Calculated properties

Q: What does r2SCAN+U give for Ni2Ge3O8 (space group R-3m) (temperature: 600)?
A: The four-phonon scattering fraction for heat-carrying modes at 600 K from the Boltzmann transport equation with r2SCAN+U is 5.6 % and the MFP above which phonons contribute half of κ_L at 600 K from the Boltzmann transport equation with r²SCAN+U is 25.2 nm.